Compound & Symmetry & Case & Method & Remark & Result & observed \\
\hline
Ti$_6$ScInN$_2$ & P4/mmm, tetragonal & - & r²SCAN & - & R(589 nm) 48.01 %; refractive index at a wavelength of 589 nm 3.395; refractive index at a wavelength of 193 nm 1.414; extinction coefficient at 193 nm 2.360 & - \\
Hf2IrRhCo2Ga2 & P-4m2 & - & LDA & - & R(589 nm) 50.16 %; refractive index at a wavelength of 589 nm 4.034; extinction coefficient at 589 nm 2.653; refractive index at a wavelength of 193 nm 1.682; extinction coefficient at 193 nm 2.349 & - \\
MnPt$_6$In & P4/mmm, tetragonal & - & r²SCAN-L & - & R(589 nm) 61.88 %; refractive index at a wavelength of 589 nm 3.745; extinction coefficient at 589 nm 4.096; refractive index at a wavelength of 193 nm 1.588; extinction coefficient at 193 nm 1.753 & - \\
AcAgSO$_6$ & P312, trigonal & - & r²SCAN & - & R(589 nm) 44.32 %; refractive index at a wavelength of 589 nm 0.898; extinction coefficient at 589 nm 1.688; refractive index at a wavelength of 193 nm 1.877; extinction coefficient at 193 nm 0.290 & - \\
B2 NiTi & - & - & r²SCAN-L & - & R(589 nm) 38.97 %; refractive index at a wavelength of 589 nm 3.642; extinction coefficient at 589 nm 1.524; refractive index at a wavelength of 193 nm 1.235; extinction coefficient at 193 nm 2.036 & - \\
RuAg$_3$Co$_2$ & P3m1, trigonal & keeping the RuNi$_3$Co$_2$ lattice & GGA-PBEsol & - & R(589 nm) 75.53 %; refractive index at a wavelength of 589 nm 2.349; extinction coefficient at 589 nm 5.213; refractive index at a wavelength of 193 nm 1.057; extinction coefficient at 193 nm 1.804 & - \\
MgTaIr2 & P4/mmm & - & optPBE-vdW & - & R(589 nm) 52.73 %; refractive index at a wavelength of 589 nm 4.373; extinction coefficient at 589 nm 2.852; refractive index at a wavelength of 193 nm 1.483; extinction coefficient at 193 nm 2.436 & - \\
antiperovskite Sr3SnO & Pm-3m & -3% biaxial strain in the (001) plane & GGA-PBEsol & - & R(589 nm) 38.38 %; refractive index at a wavelength of 589 nm 3.287; extinction coefficient at 589 nm 1.720; refractive index at a wavelength of 193 nm 0.978; extinction coefficient at 193 nm 1.384 & - \\
RbCuGaF$_6$ & P312, trigonal & - & GGA-PBEsol & - & R(589 nm) 4.446 %; refractive index at a wavelength of 589 nm 1.534; extinction coefficient at 589 nm 0.000; refractive index at a wavelength of 193 nm 1.652; extinction coefficient at 193 nm 0.090 & - \\
Ba$_2$BiPbS$_6$ & P4/mmm, tetragonal & - & SCAN & - & R(589 nm) 24.57 %; refractive index at a wavelength of 589 nm 2.392; extinction coefficient at 589 nm 1.086; refractive index at a wavelength of 193 nm 1.377; extinction coefficient at 193 nm 1.673 & - \\
Nb$_6$Cr$_2$Sn & Imm2, orthorhombic & (001) plane strained biaxially by +3% & GGA-PBEsol & - & R(589 nm) 61.36 %; refractive index at a wavelength of 589 nm 3.444; extinction coefficient at 589 nm 3.988; refractive index at a wavelength of 193 nm 1.017; extinction coefficient at 193 nm 2.559 & - \\
MgCuSTe & P4/mmm, tetragonal & pressurized to 3 GPa & MS-B86bl & doubtful & R(589 nm) 14.46 % & - \\
post-perovskite MgSiO$_3$ & - & pressurized to 1.5 GPa & GGA-PBEsol & - & R(589 nm) 9.107 %; refractive index at a wavelength of 589 nm 1.864; extinction coefficient at 589 nm 0.000; refractive index at a wavelength of 193 nm 2.087; extinction coefficient at 193 nm 0.153 & MgSiO3 (clinoenstatite) at ambient pressure: refractive index = 1.654 (at 589 nm, single value for biaxial crystal) \\
SrPd$_3$Au$_2$ & P6/mmm, hexagonal & - & r²SCAN & - & R(589 nm) 57.15 %; refractive index at a wavelength of 589 nm 2.850; extinction coefficient at 589 nm 3.432; extinction coefficient at 193 nm 1.492 & - \\
Tl$_2$RbAsF$_6$ & Fm$\bar{3}$m, cubic & - & GW (G0W0@PBEsol) & - & R(589 nm) 6.644 %; refractive index at a wavelength of 589 nm 1.694; extinction coefficient at 589 nm 0.000; refractive index at a wavelength of 193 nm 2.055; extinction coefficient at 193 nm 0.060 & - \\
AgNi & P4/mmm, tetragonal & - & r²SCAN & - & R(589 nm) 55.09 %; refractive index at a wavelength of 589 nm 2.252; extinction coefficient at 589 nm 3.079; refractive index at a wavelength of 193 nm 1.198; extinction coefficient at 193 nm 1.417 & - \\
Ti$_4$N$_3$ & I4/mmm, tetragonal & - & r²SCAN & - & R(589 nm) 56.37 %; refractive index at a wavelength of 589 nm 2.576; extinction coefficient at 589 nm 3.290; refractive index at a wavelength of 193 nm 2.022; extinction coefficient at 193 nm 1.727 & - \\
Li9NSe3 & Pm-3m & - & HSE06+BSE & - & R(589 nm) 17.36 %; refractive index at a wavelength of 589 nm 2.428 & - \\
Mg$_3$CdAg$_2$ & P4/mmm, tetragonal & - & r²SCAN & - & R(589 nm) 83.89 %; refractive index at a wavelength of 589 nm 1.440; extinction coefficient at 589 nm 5.459; refractive index at a wavelength of 193 nm 0.443; extinction coefficient at 193 nm 1.438 & - \\
CsCl-type MnRh & - & - & r²SCAN & doubtful: two programs disagree under PBEsol & R(589 nm) 57.37 %; refractive index at a wavelength of 589 nm 2.336; extinction coefficient at 589 nm 3.284; extinction coefficient at 193 nm 2.208 & - \\
MoW$_2$Al$_6$ & C222, orthorhombic & - & r²SCAN+rVV10 & - & R(589 nm) 49.47 %; refractive index at a wavelength of 589 nm 2.306; extinction coefficient at 589 nm 2.706; refractive index at a wavelength of 193 nm 2.285; extinction coefficient at 193 nm 3.072 & - \\
YPd$_5$Se & P4/mmm, tetragonal & - & v2-sregTM & - & R(589 nm) 51.76 %; refractive index at a wavelength of 589 nm 2.986; extinction coefficient at 589 nm 2.978; refractive index at a wavelength of 193 nm 1.513; extinction coefficient at 193 nm 1.776 & - \\
CdSnBe$_2$Te$_4$ & C2, monoclinic & - & HSE & - & R(589 nm) 43.75 %; refractive index at a wavelength of 589 nm 4.670; extinction coefficient at 589 nm 1.029; refractive index at a wavelength of 193 nm 1.470; extinction coefficient at 193 nm 2.490 & - \\
CuVO3 & Im-3 & -0.8% biaxial strain in the (111) plane & r²SCAN & - & R(589 nm) 34.30 %; refractive index at a wavelength of 589 nm 1.500; extinction coefficient at 589 nm 1.698; refractive index at a wavelength of 193 nm 1.554; extinction coefficient at 193 nm 1.161 & - \\
V$_4$Mo$_3$Fe & P4/mmm, tetragonal & - & GGA-PBEsol & doubtful & R(589 nm) 57.41 %; refractive index at a wavelength of 589 nm 3.247; extinction coefficient at 589 nm 3.530; refractive index at a wavelength of 193 nm 0.752; extinction coefficient at 193 nm 2.435 & - \\
TiPdGe & Pnma, orthorhombic & - & TPSS & - & R(589 nm) 54.76 %; refractive index at a wavelength of 589 nm 3.299; extinction coefficient at 589 nm 3.269; refractive index at a wavelength of 193 nm 1.535; extinction coefficient at 193 nm 1.950 & - \\
Ta$_2$Ni$_5$Pd$_5$ & Pmmm, orthorhombic & - & r²SCAN & - & R(589 nm) 59.56 %; refractive index at a wavelength of 589 nm 3.890; extinction coefficient at 589 nm 3.816; refractive index at a wavelength of 193 nm 1.173; extinction coefficient at 193 nm 2.153 & - \\
Zr$_3$NbAl$_2$N$_2$ & P3m1, trigonal & - & GGA-PBEsol & - & R(589 nm) 50.31 %; refractive index at a wavelength of 589 nm 3.597; extinction coefficient at 589 nm 2.797; refractive index at a wavelength of 193 nm 1.856; extinction coefficient at 193 nm 2.321 & - \\
In$_4$S$_2$Se$_3$Te & Pm, monoclinic & pressurized to 1.5 GPa & rev-vdW-DF2 & - & R(589 nm) 36.65 %; refractive index at a wavelength of 589 nm 3.839; extinction coefficient at 589 nm 0.908; refractive index at a wavelength of 193 nm 1.681; extinction coefficient at 193 nm 2.202 & - \\
MnP-type RuP & - & pressurized to 4 GPa & r²SCAN & - & R(589 nm) 44.90 %; refractive index at a wavelength of 589 nm 4.006; extinction coefficient at 589 nm 2.005; refractive index at a wavelength of 193 nm 2.672; extinction coefficient at 193 nm 2.564 & - \\
Hf$_6$CrSn$_2$ & P$\bar{6}$2m, hexagonal & - & r²SCAN+rVV10 & - & R(589 nm) 49.44 %; refractive index at a wavelength of 589 nm 3.271; extinction coefficient at 589 nm 2.764; refractive index at a wavelength of 193 nm 1.556; extinction coefficient at 193 nm 2.073 & - \\
rhombohedral graphite (C) & - & - & r²SCAN & - & R(589 nm) 27.28 %; refractive index at a wavelength of 589 nm 2.519; extinction coefficient at 589 nm 1.213; refractive index at a wavelength of 193 nm 0.833; extinction coefficient at 193 nm 0.636 & C (4-coordinated C): refractive index = 2.42 (at 589 nm) \\